Computed values

rhombohedral PtS2 (R-3m, No. 166), ultrathin sheet, 3-layer-thick film; LDA; E_vac − E_CBM 5.00 eV
rhombohedral IrNiGe2Si2 (R-3m, No. 166), bismuth substituting for germanium, substituted fraction x = 1/8; PBEsol; ΔE_sub 1.70 eV
orthorhombic Mg5Sb (100) surface (Cmmm, No. 65), 11.1 Å slab; r²SCAN; surface formation energy 0.64 J m-2
MgBiS2Br, (100) thin film, ≈13-Å-thick layer, indices in the ordered crystal's lattice basis; HISS; computed bandgap 2.26 eV
rhombohedral LaCuO3 (R-3c, No. 167), niobium substituting for copper, substituted fraction x = 1/8; r²SCAN (remark: doubtful: two programs disagree under PBEsol); ΔE_sub -7.67 eV
Y2Co2Zn (Immm); r²SCAN; density of states N(E) averaged over approximately EF ± 0.2 eV 0.610 states/eV per atom
SiS2 (P21/c), Sb substituting for Si, 1 in 12; HSE06+D3(BJ); computed largest spacing between adjacent energy levels near the Fermi level 1.738 eV; computed occupied-unoccupied gap 1.120 eV; net spin magnetic moment per cell 1 μ_B; largest local spin magnetic moment μ_spin 0.205 μ_B
orthorhombic MoSi2 (001) surface (Pnma, No. 62), 4.2 Å slab; PBEsol; surface formation energy 2.82 J m-2
rhombohedral TiTa3RuCo7 (R3m, No. 160), iron substituting for ruthenium, substituted fraction x = 1/4; r²SCAN (remark: doubtful); net spin magnetic moment per cell 42.96 μ_B
orthorhombic CaHOF (Pmn21, No. 31); LDA; cell volume per atom 11.5 Å3/atom
rhombohedral CdZn3Sn2O8 (R-3m, No. 166), neutral lithium interstitial, relative to the pure elements, supercell of 28 atoms; r2SCAN+D3(BJ); defect formation enthalpy ΔHf -0.46 eV
trigonal Co3Pd2 (P3m1, No. 156), iron substituting for cobalt (site 6 of 6), doped with 16.7% iron; LDA; density of states N(E) averaged over approximately EF ± 0.4 eV 1.002 states/eV per atom; spin polarization around the Fermi energy -49.46 %; net spin magnetic moment per cell 12.51 μ_B; largest local spin magnetic moment μ_spin 2.846 μ_B
hexagonal La3YO6 (P-6m2, No. 187), neutral oxygen monovacancy, relative to the pure elements, supercell of 30 atoms; HSE06 (remark: doubtful: it includes the strain energy of another functional's geometry); defect formation enthalpy ΔHf 6.12 eV
K2TcCl6, (111) thin film, thickness of about 11 Å, with substitution of the outermost K by Ag; vdW-DF3-opt1; density of states N(E) averaged over approximately EF ± 0.2 eV 1.188 states/eV per atom
monoclinic IrAlO4 (P21/c, No. 14); LDA; density of states N(E) averaged over approximately EF ± 0.4 eV 0.365 states/eV per atom
monoclinic Ti3NbGe5Si3 (P2, No. 3), neutral silicon monovacancy (next to 5 Ge, 1 Nb, 4 Si and 4 Ti), relative to the pure elements, supercell of 36 atoms; PBEsol; defect formation enthalpy ΔHf 2.36 eV
rhombohedral Te2As2S (R-3m, No. 166), ultrathin sheet, 1L; r2SCAN+rVV10; ionisation energy 4.99 eV
trigonal Ge2As2Te5 (P-3m1, No. 164), tin substituting for germanium, substituted fraction x = 1/8; LDA (remark: doubtful: it includes the strain energy of another functional's geometry); ΔE_sub -0.25 eV
Rh3InPbS2 (R-3m), neutral Rh-on-S antisite, 28-atom cell, from the pure elements; HSE06 (remark: doubtful: it includes the strain energy of another functional's geometry); defect formation enthalpy ΔHf 2.77 eV
trigonal Pt2In3 (P-3m1, No. 164), iron substituting for indium (6-fold site), doped with 5.56% iron; r²SCAN; density of states N(E) averaged over approximately EF ± 0.4 eV 0.266 states/eV per atom; spin polarization around the Fermi energy -13.86 %; net spin magnetic moment per cell 3.695 μ_B; largest local spin magnetic moment μ_spin 3.447 μ_B
orthorhombic MgPtPdAg (Pmmm, No. 47); r²SCAN; lattice parameter a 3.850 Å; cell parameter along the b axis 4.012 Å; unit-cell parameter c 4.084 Å
hexagonal YPt2Ge (P63/mmc, No. 194), nickel substituting for platinum, substituted fraction x = 1/16; HSE06; density of states N(E) averaged over approximately EF ± 0.4 eV 0.290 states/eV per atom
orthorhombic MgZrCo (001) surface (Cmcm, No. 63), 11.9 Å slab; HSE06; density of states N(E) averaged over approximately EF ± 0.2 eV 0.578 states/eV per atom
hexagonal Mg3Pt3Zn2 (P63/mcm, No. 193), gallium substituting for zinc, substituted fraction x = 1/8; r2SCAN+SOC (remark: doubtful: it includes the strain energy of another functional's geometry); ΔE_sub -0.12 eV